Computed values

Compound; System; Method; Remark; Shift of the onset of the O K-edge absorption (relative to the same atom without the defect) [eV]; Shift of the centroid of the O K-edge absorption (relative to the same atom without the defect) [eV]
InGaZnO4 (amorphous, low density, 5.53 g/cm³); "O atom (neighbours Ga at 1.83 Å (which has 4 O), Ga at 1.88 Å (4 O), Zn at 2.07 Å (5 O); 3.77 Å from the defect) at an O vacancy (charge 0; the missing O was bonded to 1 In, 2 Ga and 1 Zn; nearest metals Zn at 1.5 Å, Ga at 1.7 Å, Ga at 2.3 Å, In at 2.4 Å and Ga at 3.7 Å)"; r2SCAN with half a core hole; "such values missed their lab check; a learned potential made the glass"; -0.48; 0.07